Calculations on YCo4Ga8 (space group I4/mmm) with PBE yield a heat of formation of -0.3 eV/atom. With r2SCAN, we obtain for Sr2FeTaO6 (space group P4/mmm) a heat of formation of -2.9 eV/atom. Calculations on Ni2HgSi (space group P4/mmm) with PET-OMat-S (machine-learned potential) yield a heat of formation of -0.2 eV/atom. Calculations on EuNd2Ta2O9 (space group Cmc2_1) with PBE+U yield a heat of formation of -3.6 eV/atom. With MACE-MPA-0 (machine-learned potential), we obtain for ordered Hf0.5Zr0.5Si2 (space group Amm2) a heat of formation of -0.6 eV/atom. With r2SCAN, we obtain for W3CrO12 (space group Pmm2) a heat of formation of -2.1 eV/atom. With PET-OMAD-S (machine-learned potential), we obtain for Zn6TeS2Se3 (space group C2) a heat of formation of -0.7 eV/atom. With SevenNet-l3i5 (machine-learned potential), we obtain for ordered Ge0.25Si0.75O2 (space group P2/m) a heat of formation of -2.3 eV/atom. With LDA, we obtain for SrAl2TiO6 (space group R32) (remark: doubtful: it includes the strain energy of another functional's geometry) a heat of formation of -3.2 eV/atom. Calculations on Zr2TiSe6 (space group P-3m1) with r2SCAN (remark: doubtful: it includes the strain energy of another functional's geometry) yield a heat of formation of -1.1 eV/atom. Calculations on CoHgAsBr (space group P3m1) with PBE yield a heat of formation of -0.1 eV/atom. With rev-vdW-DF2, we obtain for GeSb2Se4 (space group R3m) a heat of formation of -0.3 eV/atom. Calculations on Hf3InN4 (space group Pm-3m) with LAK (remark: doubtful: it includes the strain energy of another functional's geometry) yield a heat of formation of -1.2 eV/atom. Calculations on In2GaAlSb4 (space group Pmm2) with PBEsol+D3 yield a heat of formation of -0.1 eV/atom. Calculations on Hf2GeO6 (space group P-3m1) with MACE-MPA-0 (machine-learned potential) yield a heat of formation of -2.8 eV/atom. With r2SCAN, we obtain for ordered Hf0.5Zr0.25Ti0.25O2 (space group I-4) (remark: doubtful: it includes the strain energy of another functional's geometry) a heat of formation of -3.7 eV/atom. With MACE-MPA-0 (machine-learned potential), we obtain for RuMoGe2Si2 (space group Amm2) a heat of formation of -0.2 eV/atom. Calculations on β-quartz SiO2 with r2SCAN (remark: doubtful: it includes the strain energy of another functional's geometry) yield a heat of formation of -3.0 eV/atom. As measured, SiO2 (alpha quartz, P3121) has a formation enthalpy of -910.94 kJ/mol, or -3.1471 eV/atom. Calculations on Cu2ZrWO6 (space group R-3) with PBEsol yield a heat of formation of -2.0 eV/atom. Calculations on Hf4AlN3 (space group P6_3/mmc) with rSCAN (remark: doubtful: it includes the strain energy of another functional's geometry) yield a heat of formation of -1.6 eV/atom. With r2SCAN+D4, we obtain for Cd3H4O5 (space group P-3m1) a heat of formation of -1.2 eV/atom. Calculations on ordered AlP0.75Sb0.25 (space group Amm2) with r2SCAN yield a heat of formation of -0.6 eV/atom. With rev-vdW-DF2, we obtain for ordered W0.25Mo0.75Te2 (space group P-6m2) a heat of formation of -0.2 eV/atom. With PBE, we obtain for Mg3CuO4 (space group C2/m) a heat of formation of -2.1 eV/atom.